First-principles data

crystal  space group  theory  conduction-band effective mass [mₑ]
Pb₂SrTe₃  P3̄m1  SOGGA  0.16
MgTl2Cl4  C2/m  vdW-DF-C09  0.99
SnZnO₃  C2  PBEsol+D3  0.25
Na4BaAs2  R-3m  OFR2  0.11
TaNa₃S₄  I4̄2m  WC  1.07
ScSiTe₃  P3̄1m  N12  0.54
MgCdZnTe3  Cm  r²SCAN  0.14
BiAsTe₃  P2₁/m  PBEsol+D3(BJ)  0.16